| crystal | symmetry | method | remark | result |
|---|---|---|---|---|
| PaSc3Cd4 | Im-3m, cubic | DFT-r2SCAN | the magnetic order is undecided | largest atomic moment 1.30 μB; magnetisation 0.20 T; size of the spin polarisation at Fermi level 38 % |
| ErYbMg2 | P4/mmm, tetragonal | DFT-r2SCAN | 4f moments left out | largest atomic moment 0.11 μB; magnetisation 0.04 T; size of the spin polarisation at Fermi level 30 %; lead of parallel spins over the best other order 4 meV per magnetic atom |
| Sr7Ti9P4O16 | I4mm | DFT-r2SCAN | - | largest atomic moment 0.30 μB; magnetisation 0.00 T; size of the spin polarisation at Fermi level 0.0 %; lead of parallel spins over the best other order -14 meV per magnetic atom |
| NaMnZnGe2 | P4/nmm, tetragonal | DFT-r2SCAN | - | largest atomic moment 3.77 μB; magnetisation 0.00 T; size of the spin polarisation at Fermi level 0.0 %; lead of parallel spins over the best other order -109 meV per magnetic atom |